Calculated properties

- ordered Hf<sub>0.5</sub>Ti<sub>0.5</sub>Se<sub>2</sub> (Pc): SevenNet-l3i5+D3(BJ) (machine-learned potential) S-wave velocity of the polycrystalline material 1.994 km s⁻¹, Debye temperature from elastic wave velocities 241.2 K
- ordered Ga<sub>0.75</sub>Al<sub>0.25</sub>P<sub>0.5</sub>Sb<sub>0.5</sub> (C2), neutral Sb vacancy defect (Vac<sub>Sb</sub>), 32-atom cell, from the pure elements: DFT-LDA (remark: doubtful: it includes the strain energy of another functional's geometry) formation enthalpy 3.14 eV
- (100)-oriented MgZn<sub>2</sub>SSe<sub>2</sub> surface (Imm2), 9.9 Å film: DFT (PBEsol) conduction band minimum below the vacuum level 3.67 eV
- Co<sub>2</sub>Pt<sub>2</sub>Cu<sub>3</sub> (C2/m): PET-OMat-S (machine-learned potential) lowest ω<sub>opt</sub>(Γ) (< 0 if imaginary) 92.78 cm^-1
- layered hexagonal MgMoN<sub>2</sub>, substitutional Na on the Mg site (Na<sub>Mg</sub>), 1 in 8: mBEEF (remark: doubtful: it includes the strain energy of another functional's geometry) substitution energy 2.03 eV
- cadmium metastannate (R3c): SevenNet-0 (machine-learned potential) atomic volume 13.0 Å3/atom
- (11-20)-oriented Sr<sub>2</sub>CuGa surface (R3m), 6.5 Å film: HSE06 hybrid DFT electronic density of states near the Fermi level (within about 0.2 eV) 0.646 states/eV per atom
- ZrTaC, (110) film, about 9 Å thick (on the ordered crystal's own axes), with B for the outermost C: r2SCAN meta-GGA electron work function 3.25 eV
- (001)-oriented orthorhombic Pt<sub>3</sub>Si surface, 13.8 Å film: DFT (PBEsol) specific surface energy 2.02 J/m2
- MoPt2-type WPt<sub>2</sub>, substitutional In on the Pt site (In<sub>Pt</sub>), 25% In: AM05 electronic density of states near the Fermi level (within about 0.4 eV) 0.656 states/eV per atom
- (100)-oriented LaInO surface (P4/nmm), 8.1 Å film: HISS+SOC (remark: doubtful) electronic density of states near the Fermi level (within about 0.2 eV) 0.432 states/eV per atom
- RhAl3 (P63/mmc): HSE06 hybrid DFT theoretical electronic band gap 0.00 eV